First-principles data

Q: What does r²SCAN+rVV10 give for WAl2As4 (space group P63/mmc)?
A: The calculated energy gap is 0.0 eV.

Q: What does DFT-HSE06 give for ordered NaCd0.5Zn0.5Br2 (space group I-42m, No. 121)?
A: The calculated energy gap is 2.4 eV.

Task: estimate the DFT-PBEsol result for YFe (space group Pnma, No. 62).
Answer: calculated energy gap 0.0 eV

Task: estimate the DD-RSH-CAM result for MgAl2(CN2)4 (space group R-3m).
Answer: calculated energy gap 4.9 eV

Task: estimate the DFT-HSE06 result for zinc titanium nitride (space group Pmc21, No. 26).
Answer: calculated energy gap 3.5 eV

Q: What does DFT-r2SCAN give for monoclinic Nb6C5 (treated as non-magnetic)?
A: The calculated energy gap is 0.0 eV.
In experiments on Nb6C5 (phase not stated), the band gap is 0 eV (a metal, no gap).

Q: What does DFT-r2SCAN give for Li3Hf2Cu3 (space group P4/mmm, No. 123)?
A: The calculated energy gap is 0.0 eV.

Q: What does r²SCAN+rVV10 give for La2WO5(O2) (space group P21, No. 4)?
A: The calculated energy gap is 2.3 eV.

Q: What does r²SCAN+rVV10 give for BiIr2O7 (space group Imm2)?
A: The calculated energy gap is 0.0 eV.

Task: estimate the DFT-r2SCAN result for Ag3GaSiO5 (space group P21/c).
Answer: calculated energy gap 1.0 eV

Task: estimate the r²SCAN+U+rVV10 result for BiNi3O6 (space group R3, No. 146).
Answer: calculated energy gap 0.0 eV

Q: What does DFT-HSE06 give for CrRh3O6 (space group P21/c, No. 14)?
A: The calculated energy gap is 2.7 eV.